Computed values

With mBEEF, we obtain for tetragonal Cd2HgZnTe4 (P-42m, #111) a theoretical maximum bandgap in the neighbourhood of the Fermi energy of 0.651 eV and a theoretical gap between the highest occupied and lowest unoccupied levels of 0.651 eV.

Calculations on the (11-20) surface of hexagonal TiIrGe (P-6m2, #187) (10.6 Å slab) with DFT (r2SCAN) yield a surface energy of 2.10 J/m^2.

Calculations on a (001) film of Au3Cu2 (about 13 Å thick ({111} on the underlying tetragonal axes), with Ag for the outermost Au) with HISS+SOC yield a vacuum work function of 4.06 eV.

Calculations on hexagonal MgCu6Zn6 (P6/mmm, #191) with hybrid DFT (HSE06) yield a theoretical electronic band gap of 0.00 eV.

With DFT (PBEsol), we obtain for a neutral Ag vacancy in Ca2YAgSe4 (P2/m) (32-atom cell) an average displacement of first-nearest-neighbor atoms away from the defect site of 0.035 Å and a largest atomic shift in the host crystal of 0.079 Å.

Calculations on tetragonal WCr4 (I4/m, #87) with r2SCAN-L (remark: doubtful: it includes the strain energy of another functional's geometry) yield a ΔH_f of 0.12 eV atom⁻¹.

Calculations on the (0001) surface of rhombohedral TiW3 (R-3m, #166) (4.6 Å slab) with EAM (force field) yield a surface energy of 2.85 J/m^2.

Calculations on NiPt (C2/m) with DFT (PBEsol) yield a theoretical electronic band gap of 0.00 eV. In experiments on Pt0.5Ni0.5 (alloy, disordered fcc, Fm-3m), the band gap is 0 eV (a metal, no gap).

Calculations on vanadium replacing Pt in cubic Ti3Pt (Pm-3n, #223) (1 in every 8 substituted) with r2SCAN+SOC yield a DOS near E_F (about ±0.4 eV) of 1.231 states/eV per atom.

Calculations on Nb substituting for Al in Heusler TiCo2Al (Fm-3m) (12.5% Nb) with DFT (r2SCAN) yield a DOS near E_F (about ±0.4 eV) of 0.340 states/eV per atom, a spin polarization P close to the Fermi level of 87.55 %, a total spin moment per cell of 10 μ_B and a maximum site-projected spin moment of 0.986 μ_B.

With DFT-LDA, we obtain for the (010) surface of monoclinic Rb2HOCl (P2_1/m, #11) (6.6 Å slab) a CBM depth below vacuum of 1.11 eV.

With DFT (r2SCAN), we obtain for rhombohedral PdCuO2 (R-3m, #166) a DOS near E_F (about ±0.4 eV) of 0.752 states/eV per atom.

Calculations on Co substituting for Ni (site 3 of 3) in Pt2PdNi3 (C2) (1 in 18) with SevenNet-0 (machine-learned potential) yield an energy of substitution of 0.12 eV.

With DFT (r2SCAN), we obtain for hexagonal La4MnOSe6 (P6_3mc, #186) a maximum site-projected spin moment of 4.390 μ_B.

With DFT (PBEsol), we obtain for the (100) surface of WPd3 (I4/mmm) (5.8 Å film) a vacuum work function of 4.89 eV.

With DFT (PBEsol), we obtain for cubic MgLaZnIn (F-43m, #216) a bulk modulus K of 55 GPa.